DFT results

Formula, Case, Theory, Remark, Result
"initially bare Rh(111), after adsorbing 1.3 F per nm²", 0.75 nm² cell, r2SCAN+rVV10, its electronic state is in doubt; r2SCAN+rVV10's magnetism here may be an artefact, mean Bader charge on adsorbed F coordinated to 3 Rh at the fcc site -0.64 e; average bond distance r(F–Rh) at the fcc adsorption site (added F coordinated by 3 Rh) 2.222 angstrom
"initially bare diamond(100), with symmetric dimers (2×1), after adsorbing 4.0 HF per nm²", 1.01 nm² cell, r2SCAN+rVV10, r2SCAN+rVV10's magnetism here may be an artefact, mean Bader charge of added H bonded to 1 C 0.06 e; mean length of the H-C bonds formed by added H with C coordination number 1 1.090 angstrom
"4H-SiC(000-1), with one H on each top C atom, after replacing 9.2 H per nm² by Br", 0.98 nm² cell, r2SCAN+rVV10, "a rebuilt layer, which a real surface needn't reach; on the hexagonally stacked one of this polytype's two terraces", mean Bader charge of added Br bonded to 1 Si -0.70 e; mean length of the Br-Si bonds formed by added Br with Si coordination number 1 2.200 angstrom
"SrTiO3(001) (tetragonal, SrO-terminated), bare before adsorption of 9.9 HF per nm²", 1.21 nm² cell, r2SCAN+rVV10, "a rebuilt layer, which a real surface needn't reach", mean Bader charge of added H bonded to 1 O 0.63 e; mean length of the H-O bonds formed by added H with O coordination number 1 0.980 angstrom
"initially bare monoclinic WO3(001), after replacing 0.9 O per nm² by 2 Br each", 1.08 nm² cell, r2SCAN+rVV10, -, mean Bader charge of added Br bonded to 1 W -0.42 e; mean length of the Br-W bonds formed by added Br with W coordination number 1 2.489 angstrom
"partially Cl-substituted Ge(100)-(2×1):H (one H per dimer atom, 0.8 H nm⁻² exchanged for Cl)", 1.28 nm² cell, r2SCAN+rVV10, -, mean Bader charge of added Cl bonded to 1 Ge -0.57 e; mean length of the Cl-Ge bonds formed by added Cl with Ge coordination number 1 2.191 angstrom
3/4-ML F-covered GaN(0001) (ML = one F per top Ga) after uptake of 1.9 HF per nm², 1.05 nm² cell, r2SCAN+rVV10, "a rebuilt layer, which a real surface needn't reach; the polar slab has an unscreened field", mean Bader charge of added F bonded to 1 Ga -0.77 e; mean length of the F-Ga bonds formed by added F with Ga coordination number 1 1.830 angstrom
OH-terminated MgO(111) (initial bridging hydroxyl density 13.1 nm⁻²) with HCl adsorbed at a coverage of 1.1 nm⁻², 0.92 nm² cell, r2SCAN+rVV10, -, mean Bader charge (added Cl held by hydrogen bonds alone) -0.78 e